Simulation summary

At the HSE06 level, TlBaI3 [#62] shows a calculated band-gap energy of 3.38 eV.
According to PBE, HoRhBi [Pnma] (remark: 4f levels left out) has a calculated band-gap energy of 0.00 eV.